First-principles data

HfSn₃S₈ (Cmmm, no. 65), at 1.5 GPa | PET-OMat-S (machine-learned potential) | volume 22.8 Å³ per atom
Ba₃SrCo₂O₆ (Cc, no. 9) | PBE+U | largest spin moment on one atom 2.570 μB
Bi₇AsS₄ (P3m1, no. 156) | r2SCAN+rVV10 | density of states within about 0.4 eV of the Fermi level 0.324 states/eV per atom
TiNbN2 (C2/m), +1.5% uniaxial strain along [010] | PET-MAD-S 1.6 (machine-learned potential) | energy relative to the unstrained cell 1.970 meV/atom | uniaxial stress, positive in tension 4.217 GPa